Simulation summary

According to DFT (PBEsol), cubic TiTaWAl in F-43m has a density of states within about 0.4 eV of the Fermi level of 0.634 states/eV per atom.

At the DFT (PBEsol) level, the neutral W_Mo defect in orthorhombic ordered W0.5Mo0.5Si0.5Ge1.5 in Amm2 (36-atom cell) shows a density of states within about 0.4 eV of the Fermi level of 0.227 states/eV per atom.